{"compound": "amorphous Ta2O5 with 4.7 OH per nm²", "system": "MoOCl4 adsorbed, 1.27 nm² cell", "method": "transition-state theory on ωB97M-V//r2SCAN+rVV10", "remark": "not checked against measurements; includes a surface proton's move; one patch of a glass that a learned potential made; the slab has a lower form", "Arrhenius desorption activation energy of the intact molecule at 250 °C [eV]": 1.53, "common logarithm of k_des in s⁻¹ for the molecularly adsorbed species leaving intact at 150 °C": -0.9, "common logarithm of k_des in s⁻¹ for the molecularly adsorbed species leaving intact at 250 °C": 2.6, "common logarithm of k_des in s⁻¹ for the molecularly adsorbed species leaving intact at 350 °C": 5.0, "common logarithm of k_des in s⁻¹ for the molecularly adsorbed species leaving intact at 450 °C": 6.7}
{"compound": "amorphous Si3N4 with 4.3 NH2 and 4.3 NH per nm²", "system": "dicarbonyl(cyclopentadienyl)(ethyl)ruthenium adsorbed on a full inhibitor layer of acetic acid (bound by AcOH + NH2* → C2H3O2* + NH3; 4.3 per nm²), less one molecule per cell,, 1.16 nm² cell", "method": "transition-state theory on HSE06-D3(BJ)//r2SCAN+rVV10", "remark": "not checked against measurements; one patch of a glass that a learned potential made; the slab has a lower form; with estimated vibrations", "Arrhenius desorption activation energy of the intact molecule at 250 °C [eV]": 0.74, "common logarithm of k_des in s⁻¹ for the molecularly adsorbed species leaving intact at 150 °C": 9.1, "common logarithm of k_des in s⁻¹ for the molecularly adsorbed species leaving intact at 250 °C": 10.8, "common logarithm of k_des in s⁻¹ for the molecularly adsorbed species leaving intact at 350 °C": 11.9}
{"compound": "methylated a-SiO2 slab modeling SiOCH, bearing 2.8 Si-CH3 groups and 1.4 OH groups per nm²", "system": "dicarbonyl(cyclopentadienyl)(ethyl)ruthenium adsorbed on a full inhibitor layer of bis(dimethylamino)dimethylsilane (bound by SiMe2(NMe2)2 + H* → SiC4H12N* + C2H7N; 0.7 per nm²), 1.45 nm² cell", "method": "transition-state theory on HSE06-D3(BJ)//r2SCAN+rVV10", "remark": "not checked against measurements; one patch of a glass that a learned potential made; the slab may have a lower form; with estimated vibrations", "Arrhenius desorption activation energy of the intact molecule at 250 °C [eV]": 0.61, "common logarithm of k_des in s⁻¹ for the molecularly adsorbed species leaving intact at 150 °C": 10.6, "common logarithm of k_des in s⁻¹ for the molecularly adsorbed species leaving intact at 250 °C": 12.0, "common logarithm of k_des in s⁻¹ for the molecularly adsorbed species leaving intact at 350 °C": 13.0}
{"compound": "bare TiN(100)", "system": "bis(cyclopentadienyl)dihydridomolybdenum adsorbed on a full inhibitor layer of bis(dimethylamino)dimethylsilane (bound by SiMe2(NMe2)2 → SiC4H12N* + C2H6N*; 1.1 per nm²), 1.78 nm² cell", "method": "transition-state theory on rev-vdW-DF2//r2SCAN+rVV10", "remark": "not checked against measurements; its electronic state is in doubt; with estimated vibrations", "Arrhenius desorption activation energy of the intact molecule at 250 °C [eV]": 0.48, "common logarithm of k_des in s⁻¹ for the molecularly adsorbed species leaving intact at 150 °C": 11.3, "common logarithm of k_des in s⁻¹ for the molecularly adsorbed species leaving intact at 250 °C": 12.4}